DFT results

amorphous phase of SrTiO₃, reaction Sr-O + H2O → Sr-OH + H-O of one molecule with one Sr-O bond, for one 2.76 Å bond chosen for a low-energy transition state, attacked Sr bonded to 7 O, leaving O bonded to 2 Ti and 2 Sr at 93°, 95° and 135° to that bond by r²SCAN on r²SCAN+rVV10 geometries (remark: not checked against measurements; a learned potential made the glass; other bonds change too; the search is unsure in glasses with a metal) => encounter complex energy relative to the infinitely separated molecule and glass -0.73 eV
a-SiO₂ (4.1 OH/nm²), reaction O-H* + Mo(NtBu)2(NMe2)2 → O-Mo(NtBu)2(NMe2)* + HNMe2 (Mo(NtBu)2(NMe2)2 = bis(tert-butylimido)bis(dimethylamido)molybdenum) at a full inhibitor layer of butylphosphonic acid (bound by BuPO3H2 + OH* → PC4H10O3* + H2O; 3.4 per nm²), less one molecule per cell,, 1.45 nm² surface unit cell, gas-phase pressure of 10 Pa by transition-state theory on r²SCAN+rVV10 (remark: not checked against measurements; a lower path may exist; one patch of a glass that a learned potential made; the slab has a lower form; with estimated vibrations) => log10 of the first-order pre-exponential factor for reaction of the adsorbed species in s⁻¹ at 250 °C 7.8, common logarithm of the forward reaction rate coefficient (per second, from the adsorbed state) at 250 °C -0.4
CNC(CH₃)(O)NC* → CH₃C(O)NC* + CN* on Rh(111) by harmonic transition-state theory on r²SCAN+rVV10//rev-vdW-DF2 (remark: the same calculation in rev-vdW-DF2 missed its lab check on barriers; the slab's lower magnetic state isn't used) => log10(kf/s⁻¹) at 200 °C 12.8, log10(kf/s⁻¹) at 300 °C 12.8, log10(kf/s⁻¹) at 400 °C 12.9, base-10 logarithm of the per-site reverse rate constant in s⁻¹ at 300 °C and unit coverages 2.7
Si–Sn bond cleavage in SiF₃-SnH₃ (a cluster model of SiGeSn) by OH⁻ in aqueous solution, explicit solvation by 3 further H2O, 1 mol dm⁻³ etchant, by an associative mechanism by PBE0-D3(BJ)/SMD//B3LYP-D4 (remark: this method missed its lab check; no saddle was found, so a constrained structure stands in for it; in ωB97M-V/SMD it lies below a neighboring minimum, so is no barrier from that side) => Gibbs free energy difference ΔG at 25 °C of transition state 1 (Si-O formation accompanied by H transfer) with respect to the sum of the isolated reactants 35.0 kJ mol⁻¹
zinc blende SiGe, complex formed by a Si vacancy defect and the F interstitial, ordered alloy, total magnetic moment 1 μB for q = 0 and 2 μB for q = -1 by HISS (remark: the same atoms are lower as another defect; the spin is unsure; such values missed their lab check) => photon energy of vertical emission on electron capture at charge 0, if radiative 0.29 eV, vertical optical ionization energy, electron to the conduction band, initial charge state -1 0.70 eV, vertical emission energy for radiative capture of a hole by the defect in charge state -1 0.65 eV, vertical excitation energy from the VBM to the defect level, initial charge state 0 1.06 eV
In-Ga-Zn oxide (amorphous, 1:3:6 metal atomic ratio), O atom (bonded to 1 In and 2 Zn at 1.92 to 2.08 Å), quenched structure 2, no defects by r²SCAN with semicore states (remark: such values missed their lab check; a learned potential made the glass) => ¹⁷O C_Q 5.29 MHz
wurtzite GaN (space group P6₃mc), complex formed by F on the N site and the H interstitial, charge +1, atom: F with 2 Ga at 1.93 to 1.94 Å, part of the defect by PBEsol ΔSCF on r²SCAN geometries (remark: such values missed their lab check, which had only other elements) => F 1s core-level shift with respect to F_N in the +2 charge state -1.07 eV
gaseous PCl2(SH), name: dichloro(sulfanyl)phosphine by ωB97M-V//ωB97X-D3(BJ) => P 3p weight in the excess-electron MO of the relaxed anion 68 %, S 3p weight in the excess-electron MO of the relaxed anion 18 %, Cl 3p weight in the excess-electron MO of the relaxed anion 12 %, RMS radius of the excess-electron orbital in the relaxed anion 1.9 Å